Simulation summary

| Crystal | Case | Functional | Thermoelectric power at 600 K and a carrier density of 1e+18 cm⁻³ [uV/K] | Thermoelectric power at 600 K and a carrier density of 1e+19 cm⁻³ [uV/K] | Thermoelectric power at 600 K and a carrier density of 1e+20 cm⁻³ [uV/K] | Thermoelectric power at 600 K and a carrier density of 1e+21 cm⁻³ [uV/K] |
|---|---|---|---|---|---|---|
| orthorhombic silicon diarsenide | mobile electrons | r2SCAN with spin–orbit coupling | -596 | -400 | -222 | -100 |